First-principles data

We ran PET-MAD-S 1.6 (machine-learned potential) on Hg8Zn4Se6Te3S3 in Cm and found that its polycrystalline shear wave velocity is 1.501 km s⁻¹ and its θ_D from the mean sound velocity is 166.0 K.

We ran DFT-r2SCAN on Ti4CoNiAl5 in Pm and found that its polycrystalline shear wave velocity is 4.252 km s⁻¹ and its θ_D from the mean sound velocity is 565.5 K.